Task: estimate the r²SCAN+rVV10 result for the etch step (*N)2SiF2 + HCl(g) → (*N)SiClF2 + *NH (HCl breaking the Si-N back bond; once the site has reacted with 1 HF) on a-Si₃N₄ with 4.3 NH₂/nm² and 4.3 NH/nm² (attack on the 1.73 Å bond of the Si with pre-reaction bonds to F (1.59, 1.61 Å) and N (1.73, 1.75 Å), in a cell of 1.16 nm²) (remark: one patch of a glass that a learned potential made; one site of one small amorphous model; the surface is metastable, as it has a lower form).
Answer: Hirshfeld charge of the reacting N in the TS -0.25 e, Hirshfeld charge of the reacting Cl in the TS -0.18 e and Hirshfeld charge of the reacting H in the TS 0.07 e